* Cl-terminated Si(100)-(2×1) (one Cl per dimer atom), etch step (*Si)2(*SiCl)SiCl + HCl(g) → (*Si)2SiCl2 + *SiHCl (HCl breaking the Si-Si dimer bond; doped with P; P in place of a subsurface Si, two bonds from the site), 1.18 nm² cell: r²SCAN+rVV10 (remark: a state is metallic, and so sensitive to the k-mesh) ΔZPE‡ (relative to the adsorbed state) -0.05 eV, zero-point correction to the barrier measured from the separated reactants -0.04 eV, ΔZPE_ads (before reaction) 0.01 eV